{"formula": "bare cubic TaN(100), distorted", "case": "Co atom (bonded to 5 C; one of 2 alike) of intact adsorbed dicobalt hexacarbonyl tert-butylacetylene, coverage 0.65 per nm²", "xc": "PBEsol ΔSCF on r2SCAN+rVV10 geometries", "remark": "its lab check passed, but had no case like this; the thin slab distorts; the surface is metastable, as it has a lower form; a lower magnetic state wasn't used; partly dissociated, with a bond stretched by over 18%; the slab is probably too thin, so it may be 0.4 eV off; its calibration, in a metal, may not carry over; less sure for a transition metal in a compound", "Co 2p3/2 BE (vs. EF, one-point calibration to experiment) [eV]": 779.88}
{"formula": "clean (0001) surface of cobalt", "case": "surface Co atom (bonded to 9 Co, and to 2 C of the adsorbate; 0.1 Å above the adsorbate-free surface's top heavy atom) beside intact adsorbed CoCp2, surface concentration Γ = 1.19 nm⁻²", "xc": "r2SCAN ΔSCF on r2SCAN+rVV10 geometries", "remark": "its lab check passed, but had no case like this; partly dissociated, with a bond stretched by over 18%; its calibration, in a metal, may not carry over; at best metastable, as a reacted form is lower; about the mean of a spin-split line", "Co 2p3/2 BE (vs. EF, one-point calibration to experiment) [eV]": 778.29}